Simulation summary

hybrid DFT (HSE06) gives cubic GaAs (100) on top of zinc-blende BeTe (100), fit 2 an Ev(GaAs) - Ev(BeTe) of -0.14 eV.

DFT (r2SCAN) predicts that Rh on GaSb(001) has an interfacial energy σ of -0.39 J m-2.

r²SCAN+rVV10 predicts that Fm-3m HoAs(100) on Cmcm InI(111) has a shortest distance across the interface of 2.95 Å and a potential step due to the interface dipole of -0.28 eV.

r²SCAN+rVV10 gives trigonal Ge2Sb2Te5 (0001) on a cubic InAs (111)A substrate a work of interfacial separation of 0.41 J m-2, a shortest distance across the interface of 3.14 Å and a potential step due to the interface dipole of 0.00 eV.